Simulation summary

| formula | symmetry | system | functional | remark | result |
|---|---|---|---|---|---|
| ZnN$_{4}$H$_{8}$Br$_{2}$ | C2/m, No. 12 | biaxial ε$_{∥}$ = -1%, (001) plane | LDA | - | CBM effective mass 0.57 m₀ |
| Cs$_{2}$PbSnI$_{6}$ | P4/m, No. 83 | - | PBEsol | - | lattice parameter along the a axis 8.560 angstrom; c 6.318 angstrom; mass density 4.853 g/cc; average distance from each atom to its closest neighbor 3.270 angstrom |
| TiTaRuCo | P4mm | - | LDA | doubtful | E$_{form}$ -0.40 eV per atom |
| MgCd3O4 | P3m1 | -1% uniaxial strain along [0001] | AM05 | - | average volume per atom 15.3 Å3/atom |
| delafossite ScCuO$_{2}$ | R-3m, No. 166 | under 4.5 GPa | r²SCAN | - | CBM effective mass 0.67 m₀ |
| NiCu$_{2}$ | Fm-3m, No. 225 | - | PBEsol | - | lattice parameter along the a axis 5.393 angstrom; mass density 7.867 g/cc; average distance from each atom to its closest neighbor 2.335 angstrom |
| W$_{2}$MoSi$_{6}$ | C222, No. 21 | biaxial ε$_{∥}$ = -2.4%, (010) plane | PET-OMat-S (machine-learned potential) | - | lowest q = 0 optical phonon frequency ν$_{opt}$ (minus sign if imaginary) 145.3 cm-1 |
| WMoS$_{3}$Se | R3m, No. 160 | biaxial ε$_{∥}$ = +1.5%, (0001) plane | rev-vdW-DF2 | - | lattice parameter along the a axis 3.253 angstrom; c 37.13 angstrom; mass density 6.661 g/cc; average distance from each atom to its closest neighbor 2.447 angstrom; shortest Mo–X distance (X in the first shell) 2.429 angstrom; maximum first-shell Mo–neighbour separation r$_{max}$ 2.430 angstrom |
| CoNi2Cu | C2/m | -2% biaxial strain in the (001) plane | PBEsol | - | lattice parameter along the a axis 7.990 angstrom; lattice constant b 2.402 angstrom; c 4.375 angstrom; mass density 9.588 g/cc; average distance from each atom to its closest neighbor 2.402 angstrom; shortest Ni–X distance (X in the first shell) 2.402 angstrom |
| HfNCl (hafnium chloronitride) | R-3m, No. 166 | (0001) plane strained biaxially by +1.5%, remaining dimensions unchanged | PBE+D3(BJ) | - | strain energy per atom 5.939 meV per atom; ⟨σ$_{∥}$⟩ (tension positive) 3.790 GPa |
| Pb2HfNbO6 | P4/mmm | +1% uniaxial strain along [001] | PBEsol | - | N(E$_{F}$) 0.401 states/eV per atom; strain energy per atom 1.025 meV per atom; uniaxial tensile stress (negative in compression) 2.686 GPa |
| Rb$_{2}$MnS$_{2}$ | Ibam, No. 72 | - | r²SCAN | not the ground state | total magnetic moment per atom 1.00 Bohr magnetons per atom |
| rhombohedral elemental antimony | R-3m, No. 166 | biaxial ε$_{∥}$ = +0.5%, (0001) plane | RPBE | doubtful: the k-mesh, or the interpolation on it, may be too coarse | DOS near E$_{F}$ (about ±0.2 eV) 0.066 states/eV per atom |
| CuSbCl$_{4}$ | C2/m, No. 12 | - | LDA | doubtful | hole effective mass (harmonic mean over directions) 1.589 m₀ |
| fluorite thorium(IV) oxide | - | biaxial ε$_{∥}$ = +2%, (001) plane | r2SCAN+D3(BJ)-ATM | doubtful | CBM effective mass 1.50 m₀ |
| SnSi3CGe3 | Pmm2 | - | r²SCAN | - | E$_{form}$ 0.26 eV per atom |